- triclinic C20H16F8I4O4 (P-1): r²SCAN+rVV10 hole mass (at 13° from [011]) 1.6 m_e, hole mass (at 24° from [110]) 4.9 m_e, hole mass (at 18° from [1−11]) 9.5 m_e
- monoclinic PtSnO4 (C2/m): r²SCAN+rVV10 hole mass (at 25° from [101]) 2.1 m_e, hole mass (along [10−1]) 3.0 m_e, hole mass (along b) 5.2 m_e
- triclinic CaSc2I6 (P-1): r²SCAN+rVV10 hole mass (along b) 2.5 m_e
- Zn(HSeO3)2·2H2O (P21/c): r²SCAN+rVV10 hole mass (along c) 5.8 m_e, hole mass (normal to the bc plane) 11 m_e, hole mass (along b) 13 m_e
- tetragonal C5H12O4 (I-4): r²SCAN+rVV10 hole mass (in the ab plane) 8.2 m_e, hole mass (along c) 2.2 m_e
- orthorhombic InI2 (indium(I) tetraiodoindate(III)) (Pnna): r²SCAN+rVV10 hole mass (along c) 0.90 m_e, hole mass (along a) 2.4 m_e, hole mass (along b) 8.9 m_e
- trigonal RbKSn2Bi2 (P3m1): r²SCAN+rVV10 hole mass (in the ab plane) 0.36 m_e, hole mass (along c) 0.11 m_e
- tetragonal Cs3Sn2Br5Cl2 (I4/mmm): r²SCAN+rVV10 hole mass (in the ab plane) 0.096 m_e
- Cs3InSe3 (C2/m): r²SCAN+rVV10 hole mass (along [101]) 3.5 m_e, hole mass (at 8° from [10−1]) 7.4 m_e, hole mass (along b) 10 m_e
- PbFCl-type barium hydride bromide: r²SCAN+rVV10 hole mass (in the ab plane) 2.6 m_e, hole mass (along c) 0.53 m_e
- monoclinic Cs3VO3S (P21/m): r²SCAN+rVV10 hole mass (along b) 4.9 m_e, hole mass (at 2° from a) 11 m_e
- orthorhombic K2PdS2 (Immm): DFT-r2SCAN hole mass (along a) 0.73 m_e, hole mass (along b) 3.9 m_e, hole mass (along c) 25 m_e
- triclinic Na2TlTiBr6 (P1): r²SCAN+U+rVV10 hole mass (at 23° from the normal to the bc plane) 1.8 m_e, hole mass (at 11° from [1−1−1]) 2.8 m_e, hole mass (at 20° from [01−1]) 11 m_e
- monoclinic RbHS2O7 (P21/c): DFT-r2SCAN hole mass (along b) 47 m_e
- ZnSe (P63mc): DFT-r2SCAN hole mass (in the ab plane) 0.98 m_e, hole mass (along c) 1.3 m_e [experimental value: ZnSe (phase not stated): hole mass 0.6 m_e (300 K, zincblende and wurtzite not distinguished)]
- Pb2ZrF8 (Pnma): DFT-r2SCAN hole mass (along b) 2.6 m_e, hole mass (along c) 3.1 m_e, hole mass (along a) 14 m_e
- C13H22B2N2Zn (P-1): r²SCAN+rVV10 hole mass (at 2° from the normal to the ac plane) 3.4 m_e, hole mass (at 7° from a) 15 m_e, hole mass (at 7° from the normal to the ab plane) 36 m_e
- Fr2PoO3 (P-3): r²SCAN+rVV10 hole mass (in the ab plane) 4.9 m_e, hole mass (along c) 2.7 m_e
- monoclinic K3Ba2PaS6 (C2/m): r²SCAN+rVV10 hole mass (along a) 1.6 m_e, hole mass (along b) 1.9 m_e, hole mass (normal to the ab plane) 11 m_e
- rhombohedral Ba2BiOsO6 (R-3): DFT-r2SCAN hole mass (in the ab plane) 2.1 m_e, hole mass (along c) 2.0 m_e
- LiNbO3 (P21/c): DFT-r2SCAN hole mass (along b) 2.6 m_e, hole mass (at 28° from a) 8.7 m_e, hole mass (at 5° from [101]) 10 m_e
- monoclinic TaNb3V4O20 (Pm): DFT-r2SCAN hole mass (along b) 1.3 m_e, hole mass (along a) 3.8 m_e, hole mass (along c) 22 m_e
- orthorhombic KCoNp2S4 (Cmcm): DFT-r2SCAN hole mass (along c) 1.6 m_e, hole mass (along b) 9.5 m_e, hole mass (along a) 10 m_e
- tetragonal Zn2CoO4 (P4122): r²SCAN+U hole mass (in the ab plane) 1.3 m_e
- KAsS3 (P21): r²SCAN+rVV10 hole mass (at 25° from [101]) 0.95 m_e, hole mass (along b) 1.5 m_e, hole mass (at 4° from [10−1]) 4.8 m_e
- NaLa(SO4)2 (P-1): DFT-r2SCAN hole mass (along b) 2.6 m_e, hole mass (at 11° from [101]) 11 m_e
- YPS4 (P-1): r²SCAN+rVV10 hole mass (at 11° from the normal to the ac plane) 1.4 m_e, hole mass (at 15° from c) 2.0 m_e, hole mass (at 18° from a) 3.4 m_e
- rhombohedral K4TlY3O8 (R-3m): DFT-r2SCAN hole mass (in the ab plane) 1.7 m_e, hole mass (along c) 4.1 m_e
- tetragonal TlH2AsO4 (thallium dihydrogen arsenate) (I-42d): DFT-r2SCAN hole mass (in the ab plane) 3.5 m_e, hole mass (along c) 3.9 m_e
- monoclinic RbTl2MoF6 (P21/c): r²SCAN+U hole mass (along b) 17 m_e, hole mass (at 12° from the normal to the ab plane) 32 m_e, hole mass (at 12° from a) 48 m_e
- monoclinic C14H10N2O9Zn (C2/c): r²SCAN+rVV10 hole mass (at 2° from c) 10 m_e, hole mass (at 2° from the normal to the bc plane) 39 m_e
- orthorhombic LaAc2P3 (Immm): r²SCAN+rVV10 hole mass (along b) 0.40 m_e, hole mass (along a) 0.41 m_e, hole mass (along c) 0.43 m_e